crystal	space group	system	method	remark	result
GaAs	F-43m	Ni substituting for Ga at the As core of the full 60° dislocation, Burgers vector 1/2⟨110⟩, line along ⟨110⟩, glide plane (111), core structure: glide set, with a 5/7 ring and a single period, one defect per 16.0 Å of line	r2SCAN meta-GGA	not checked against measurements; an electronic state is unsure	transition level above the bulk valence band (0/-1, in the bulk) 0.29 eV
GaN	P63mc	Co on Ga's site at the threading edge (a-type) dislocation, Burgers vector 1/3⟨11-20⟩, line along [0001], glide plane (1-100), core structure: 8 ring, one defect per 10.4 Å of line	r2SCAN meta-GGA	not checked against measurements	transition level above the bulk valence band (0/-1, at the core) 1.46 eV; transition level above the bulk valence band (+1/0, in the bulk) 0.14 eV; transition level above the bulk valence band (0/-1, in the bulk) 1.27 eV
AlP	F-43m	Zn_Al at the Al core of the 30° Shockley partial dislocation, Burgers vector 1/6⟨112⟩, line along ⟨110⟩, glide plane (111), core structure: glide set, with its core atoms paired along the line, one defect per 15.5 Å of line	r2SCAN meta-GGA	not checked against measurements	transition level above the bulk valence band (0/-1, in the bulk) 0.15 eV
Si	Fd-3m	germanium interstitial at the Lomer edge dislocation, Burgers vector 1/2⟨110⟩, line along ⟨110⟩, glide plane (001), core structure: 5/7 ring, one defect per 15.4 Å of line	r2SCAN meta-GGA	not checked against measurements; the crystal between the cell's cores is strongly sheared	transition level above the bulk valence band (0/-1, at the core) 0.41 eV; transition level above the bulk valence band (+2/0, in the bulk) 0.42 eV
SiC	P6_3mc	Cl_C at the Si core of the vacancy-type Frank partial, 4H polytype, b = 1/4[0001], u = ⟨11-20⟩, stacking-fault plane (0001), lowest-energy core model found, linear defect density 1 per 12.3 Å	r2SCAN meta-GGA	not checked against measurements	transition level above the bulk valence band (+3/+1, at the core) 0.60 eV; transition level above the bulk valence band (+3/+2, in the bulk) 1.36 eV; transition level above the bulk valence band (+2/+1, in the bulk) 1.81 eV; transition level above the bulk valence band (+1/0, in the bulk) 2.05 eV; transition level above the bulk valence band (0/-1, in the bulk) 2.45 eV
AlAs	F-43m	Zn_i at the 90° Al-core Shockley partial, Burgers vector 1/6⟨112⟩, line along ⟨110⟩, glide plane (111), core structure: glide set, with the double-period reconstruction, one defect per 16.1 Å of line	r2SCAN meta-GGA	not checked against measurements	transition level above the bulk valence band (+2/0, in the bulk) 1.06 eV
ZnSe	F-43m	In_Zn at the Zn core of the 30° Shockley partial dislocation, Burgers vector 1/6⟨112⟩, line along ⟨110⟩, glide plane (111), core structure: glide set, unreconstructed, one defect per 16.0 Å of line	r2SCAN meta-GGA	not checked against measurements; includes the potential of a charged line, which depends on the cell	transition level above the bulk valence band (+1/-1, at the core) 0.80 eV
C	Fd-3m	tungsten impurity on a carbon site at a pure-edge Lomer dislocation, Burgers vector 1/2⟨110⟩, line along ⟨110⟩, glide plane (001), core structure: 5/7 ring, one defect per 10.1 Å of line	HSE06 on r²SCAN geometries	not checked against measurements; the crystal between the cell's cores is strongly sheared	transition level above the bulk valence band (+1/0, in the bulk) 1.29 eV; transition level above the bulk valence band (0/-1, in the bulk) 4.28 eV